We ran r2SCAN meta-GGA on tetragonal TaPd<sub>6</sub>Sn (P4/mmm) and found that its EFG V<sub>zz</sub> (Ta) is -1.47 ×10²¹ V/m², its asymmetry parameter of the electric field gradient at Ta is 0.00, its magnitude of e²qQ/h at the Ta site is 113 MHz and its Ta NQR frequency ν<sub>NQR</sub> (highest line) is 24.2 MHz.
We ran r2SCAN+rVV10 on orthorhombic Ge<sub>3</sub>TeSe<sub>2</sub> (Cmc2<sub>1</sub>) and found that its EFG V<sub>zz</sub> (Te) is -9.96 ×10²¹ V/m², its asymmetry parameter of the electric field gradient at Te is 0.37, its EFG V<sub>zz</sub> (Se) is -7.32 ×10²¹ V/m² and its asymmetry parameter of the electric field gradient at Se is 0.37.
When tetragonal FrNaCdSe<sub>2</sub> (I-4m2) is calculated with r2SCAN+rVV10, the EFG V<sub>zz</sub> (Cd) is 3.19 ×10²¹ V/m², the asymmetry parameter of the electric field gradient at Cd is 0.00, the EFG V<sub>zz</sub> (Se) is -18.8 ×10²¹ V/m² and the asymmetry parameter of the electric field gradient at Se is 0.91.
When YAu8In2 (C2/m) is calculated with r2SCAN meta-GGA, the EFG V<sub>zz</sub> (Y) is -1.75 ×10²¹ V/m², the asymmetry parameter of the electric field gradient at Y is 0.28, the EFG V<sub>zz</sub> (In) is 3.05 ×10²¹ V/m², the asymmetry parameter of the electric field gradient at In is 0.05, the magnitude of e²qQ/h at the In site is 57.0 MHz and the In NQR frequency ν<sub>NQR</sub> (highest line) is 9.50 MHz.